DFT results

the reaction Al(CH3CH(CH2)CH3)3Cl* + Ti(CH3)Cl2* → Al(CH3CH(CH2)CH3)2Cl* + Ti(CH3CH(CH2)CH3)(CH3)Cl2* on Al-terminated γ-TiAl(110) was studied in r²SCAN+rVV10//rev-vdW-DF2 (remark: this method puts whole depositions too far uphill; the energy of spin polarization is rev-vdW-DF2's; the slab's lower magnetic state isn't used), where its reaction energy (each species adsorbed separately) equals -0.78 eV. the reaction MoOBr4* → MoOBr3* + Br* on Mo(321) was studied in optB88-vdW//rev-vdW-DF2 (remark: the same calculation in rev-vdW-DF2 missed its lab check), where its activation barrier from the adsorbed reactant equals 0.01 eV and its energy of the transition state relative to the gas-phase reactant equals -6.50 eV. Within transition-state theory on ωB97M-V//PBE0-D3(BJ), the gas-phase reaction SnCl3(NHiPr) → SnCl3(NH2) + propene (remark: not checked against measurements) is found to have a log10 of the high-pressure rate constant in s⁻¹ (200 °C) of -20.1, a log10 of the high-pressure rate constant in s⁻¹ (300 °C) of -14.2 and a log10 of the high-pressure rate constant in s⁻¹ (400 °C) of -10.0. the reaction Al(acac)* → Al* + acac* on Rh(111) (acac: acetylacetonate) was studied in harmonic transition-state theory on RPBE//rev-vdW-DF2, where its log10 of the forward rate constant in s⁻¹ (200 °C) equals -17.0, its log10 of the forward rate constant in s⁻¹ (300 °C) equals -12.1, its log10 of the forward rate constant in s⁻¹ (400 °C) equals -8.7 and its log10 of the backward rate constant in s⁻¹ (300 °C, per site at unit coverages) equals 9.5. Within r²SCAN+rVV10, a proton bound to N at the 180° domain wall on (10-10) in wurtzite AlN (the zigzag inversion boundary IDB*, charge +1, one defect per 93 Å² of wall) is found to have a shortest bond of H (at its best place at the wall) of 1.02 Å, a Bader charge of H (at its best place at the wall) of 0.28 e, a shortest bond of H (in its preferred domain) of 1.01 Å and a Bader charge of H (in its preferred domain) of 0.23 e. Within DFT-HSE06, an As dangling bond (backed by one Al, one Ga and one In) with added H near the interface of Al2O3 on As-terminated In0.5Ga0.5As(001) (0.8 Å into the In0.5Ga0.5As from interface 2, the lower As-terminated (001) face of In0.5Ga0.5As against Al2O3) (remark: one site in one model; a lower structure may be missing; not checked against measurements) is found to have a binding energy (positive if bound) relative to a free H atom (Fermi level at the CBM of In0.5Ga0.5As) of 2.42 eV. Na on Ga's site in beta-Ga2O3 (space group C2/m) (on the 4i site with 6 O neighbours at a mean 1.99 Å, in the growth that favours it most, with chemical potentials relative to the elements of -2.47 eV for Na and -3.57 eV for Ga) was studied in r²SCAN with HSE06 band edges (remark: not checked against measurements), where its formation energy with Fermi level at valence band top (charge 0) equals 5.44 eV, its formation energy with Fermi level at valence band top (charge -2) equals 7.36 eV and its formation energy with Fermi level in mid gap equals 3.16 eV. polar orthorhombic (Pca21) ZrO2 with Te on 12.5% of the cation sites (stress-free, one quasi-random Zr28Te4O64 cell, single domain, axis 1 the long one and 3 along the polarization as counted from fluorite) was studied in r²SCAN+rVV10 (remark: not checked against measurements), where its elastic constant C11 equals 342 GPa, its elastic constant C22 equals 333 GPa, its elastic constant C33 equals 336 GPa, its elastic constant C23 equals 118 GPa, its elastic constant C13 equals 109 GPa and its elastic constant C12 equals 147 GPa. A surface Ru atom (bonded to 9 Ru, and to Br of the adsorbate; level with the adsorbate-free surface's top heavy atom) beside intact adsorbed HBr on Ru(0001) (clean surface) (surface coverage 0.99 nm⁻²) was studied in r²SCAN on r²SCAN+rVV10 geometries (remark: at best metastable, as a reacted form is lower), where its Bader charge of Ru (ground state) equals 0.00 e and its Bader charge of Ru (with the core hole, counting its charge) equals -0.27 e. Within r²SCAN+rVV10, Ti(OiPr)4 adsorbed on hydroxylated α-Al2O3(0001), with 15.3 bridging OH per nm² (molecular adsorption, coverage 0.73 nm⁻²) is found to have a deformation energy of the surface of 0.29 eV, a deformation energy of the adsorbate of 0.54 eV, an interaction energy of the deformed adsorbate and surface of -2.49 eV and a nonlocal dispersion term of the adsorption energy of -0.93 eV. The reaction RuCp2 → C10H9Ru* + H* (by C-H scission; RuCp2 = bis(cyclopentadienyl)ruthenium) at a full inhibitor layer of acetylacetone (enol) (bound by Hacac → C5H7O2* + ½ H2; 2.7 per nm²), less one molecule per cell, on bare Cu(111) slab (cell footprint 1.48 nm²) was studied in rev-vdW-DF2//r²SCAN+rVV10 (remark: not checked against measurements; the inhibitors move aside, over an unknown barrier), where its transition-state energy (relative to the separated reactants) equals 0.64 eV, its activation barrier (from the adsorbed state) equals 1.48 eV, its shift of the transition-state energy by the inhibitor (inhibited less uninhibited surface, each at its best site) equals 0.17 eV and its reaction energy (from the separated reactants to the adsorbed products) equals -0.20 eV. Within ωB97M-V//PBE0-D3(BJ), the gas-phase reaction Ir(EtCp)(cod) + H2 → IrH(cod) + EtCpH (cod: 1,5-cyclooctadiene) (remark: not checked against measurements) is found to have a reaction enthalpy at 298 K of 247.5 kJ/mol, a Gibbs energy of reaction at 298 K and 1 bar of 222 kJ/mol, a Gibbs energy of reaction at 500 K and 1 bar of 203 kJ/mol and a Gibbs energy of reaction at 700 K and 1 bar of 186 kJ/mol. charge-compensated Gd-doped tetragonal ZrO₂ (P42/nmc) with Gd on 6.25% of cation sites and vacancies on 1.56% of O sites (film constrained in plane to the (001) net of the polar phase, biaxially strained by -2%, own lowest-energy orientation, alloy modeled by one Zr₃₀Gd₂O₆₃ SQS) was studied in DFT (LDA) (remark: not checked against measurements), where its shortest edge of the pseudocubic cell equals 4.942 Å, its middle edge of the pseudocubic cell equals 5.089 Å and its longest edge of the pseudocubic cell equals 5.111 Å. A Ga atom (bonded to 4 O; 3.81 Å from the defect) (the higher in shift of 2 such) at interstitial H (charge -1; as H on metal; nearest metals Zn at 1.6 Å, Zn at 1.7 Å, Zn at 2.9 Å, Ga at 3.2 Å and In at 3.5 Å) in amorphous phase of In-Ga-Zn-O with 1:1:4 cation stoichiometry was studied in DFT-r2SCAN (remark: not checked against measurements; a learned potential made the glass; usually not the lowest form at this charge; includes a lasting rearrangement of the glass; without the cell's charged background, about 0.2 eV higher per unit of positive charge; with the core hole its sign may differ), where its initial-state Ga 1s binding-energy shift (relative to its element's mean in the defect-free film) equals 0.22 eV and its initial-state Ga 1s binding-energy shift (relative to the same atom without the defect) equals -0.23 eV. RuSi(110) (CsCl type, Ru/Si-terminated): cyclo[CH₂CH₂CH₂CH₂CH₂]* → cyclo[CH₂CH₂CH₂CH₂CH]* + H* was studied in harmonic transition-state theory on RPBE//rev-vdW-DF2 (remark: the reactant is unbound in this method, so this means little), where its log10 of the forward rate constant in s⁻¹ (200 °C) equals -0.1, its log10 of the forward rate constant in s⁻¹ (300 °C) equals 2.1 and its log10 of the forward rate constant in s⁻¹ (400 °C) equals 3.7. The Al self-interstitial (Alᵢ) in Al₃Lu (space group Pm-3m) was studied in DFT-r2SCAN (remark: this method missed its lab check on diffusion in compounds), where its migration barrier equals 0.13 eV and its activation energy of diffusion, formation plus migration (stoichiometric crystal at 300 °C) equals 2.15 eV. Within ωB97M-V//ωB97X-D3(BJ), the gas-phase dissociation Mo(O)MeCl⁻ → Mo(O)Me⁻ + Cl (remark: not checked against measurements; a ground state's spin is unsure) is found to have a dissociation energy at 0 K of 5.23 eV. A Zr atom (bonded to 12 C) of gaseous bis(cyclopentadienyl)dimethylzirconium (ZrCp2Me2) (isolated molecule) was studied in r²SCAN+rVV10, where its shortest bond length Zr-C equals 2.27 Å and its longest bond length Zr-C equals 2.56 Å. Y_In at the (111) CTB in indium(III) arsenide (space group F-43m) (rotational twin, defect charge q = 0) was studied in HSE06 on r²SCAN geometries (remark: not checked against measurements), where its segregation energy (on the site nearest the fault plane, negative if bound) equals -0.052 eV. Within DFT-r2SCAN, C15 Al2Sc (space group Fd-3m) (r2SCAN structure) is found to have a ballistic conductance per area (across the (001) plane) of 0.528 ×10¹⁵ S/m², a ballistic conductance per area (across the (110) plane) of 0.544 ×10¹⁵ S/m² and a ballistic conductance per area (across the (111) plane) of 0.545 ×10¹⁵ S/m². Within scalar-relativistic r²SCAN, the potassium–mercury neutral-atom pair in isolation (most stable electronic state found within the spin-unrestricted approach) is found to have a net number of unpaired spins (1.3 Å apart) of 1, a net number of unpaired spins (1.4 Å apart) of 1, a net number of unpaired spins (1.5 Å apart) of 1, a net number of unpaired spins (1.6 Å apart) of 1, a net number of unpaired spins (1.8 Å apart) of 1 and a net number of unpaired spins (2 Å apart) of 1. Within RPBE//r²SCAN+rVV10, the reaction HfCp(NMe2)3 → Hf(NMe2)3* + C5H5* (HfCp(NMe2)3 = (cyclopentadienyl)tris(dimethylamido)hafnium) on bare C54-TiSi2(001) (1.57 nm² cell) (remark: r2SCAN+rVV10 missed its lab check on barriers; a higher saddle may lie on the way; the adsorbed molecule has a nearly broken bond; the slab has a lower form) is found to have an activation barrier (from the adsorbed state) of 0.29 eV. A Ti dopant on a Si site (TiSi) in ordered Ge₀.₂₅Si₀.₇₅ (space group P-4m2) (ordered alloy, host site 2g (neighbors: 2 × Si, 2 × Ge, ⟨d⟩ = 2.38 Å)) was studied in DFT-r2SCAN, where its distance from the Ti atom to its nearest neighbour, Ge (charge 0) equals 2.50 Å and its displacement of the Ti atom from the lattice site (charge 0) equals 0.07 Å. Within LAK on r²SCAN geometries, a Ga atom (neighbours O at 1.85, 1.90, 1.99 and 2.03 Å; nearest metal Ga at 2.73 Å; 1.8 Å from the defect) at an O vacancy (charge +1; the missing O was bonded to 3 Ga; nearest metals Ga at 1.8 Å, Ga at 2.0 Å, Ga at 2.2 Å, In at 3.3 Å and Ga at 3.4 Å) in amorphous In-Ga-O with In:Ga = 1:2 (remark: not checked against measurements; a learned potential made the glass; the isotropic part lacks core polarization; this form is never the stable one in HSE06) is found to have an isotropic ⁶⁹Ga hyperfine coupling of 845 MHz, a principal ⁶⁹Ga hyperfine value (smallest in size) of 802 MHz, a principal ⁶⁹Ga hyperfine value (middle in size) of 804 MHz and a principal ⁶⁹Ga hyperfine value (largest in size) of 931 MHz.